Computed values

We ran BLYP on P substituting for O in Ca4IrO6 (R-3c) (8.33% P) and found that its net spin moment of the cell is 0.968 μB and its largest spin moment on one atom is 0.251 μB. We ran DFT (r2SCAN) on a neutral vacancy on the H sublattice (site 4 of 4) in a sheet of CuC3NH4I (40-atom cell) and found that its net spin moment of the cell is 1 μB and its largest spin moment on one atom is 0.153 μB. When a N dopant on a S site (site 3 of 4) in TiSn3S8 (P-3m1, #164) (1 in 24) is calculated with mBEEF, the net spin moment of the cell is 1 μB and the largest spin moment on one atom is 0.605 μB. When a neutral Se-on-Br antisite (site 1 of 2) in Tl2SeBr6 (I4/m) (36-atom cell) is calculated with TPSSh, the net spin moment of the cell is 1 μB and the largest spin moment on one atom is 0.479 μB. When a Sc dopant on a Zr site (site 1 of 2) in ordered Hf0.25Zr0.75O2 (C222, #21) (1 in 12) is calculated with r2SCAN+D3(BJ)-ATM, the net spin moment of the cell is 0.999 μB and the largest spin moment on one atom is 0.105 μB. When a Hf dopant on a vanadium site in Ca3V2O8 (tricalcium divanadate) (C2/m, #12) (1 in 8) is calculated with DFT (r2SCAN), the net spin moment of the cell is 1 μB and the largest spin moment on one atom is 0.660 μB. We ran vdW-DF-cx on a Re dopant on a Hg site in cinnabar (mercury(II) sulfide) (1 in 12) and found that its net spin moment of the cell is 1.074 μB and its largest spin moment on one atom is 0.795 μB. We ran DFT-LDA on a Cd dopant on a Tl site (site 1 of 2) in Tl6SBr4 (P4/mnc, #128) (1 in 24) (remark: doubtful) and found that its net spin moment of the cell is 0.000 μB and its largest spin moment on one atom is 0.000 μB.